Crystal; Space group; System; Theory; Result
Zn3Ta4O13; P-1; (001) surface; r2SCAN; surface energy γ 1.07 J/m2
Mn2Fe5AuN7; R3m; -; r2SCAN; formation energy from the elements -0.17 eV/atom
Hf5Nb13Sn8C12; P2/m; -; r2SCAN; formation energy from the elements -0.60 eV/atom
Cs2S4O13; No. 2; -; HSE06; theoretical energy gap 6.95 eV
Sn2GeS3; No. 62; -; r2SCAN+rVV10; formation energy from the elements -0.44 eV/atom
LiCu3AlSbO6; No. 5; -; r2SCAN; "theoretical density 5.55 g cm⁻³; ΔE vs. competing phases 4 meV per atom; cohesion energy 4.68 eV/atom"
Y3Th2Sn3; No. 193; -; r2SCAN; net magnetic moment μ 0.00 μB per atom
cesium uranate (Cs2UO4); No. 65; (010)-oriented surface; r2SCAN+rVV10; surface energy γ 0.11 J/m2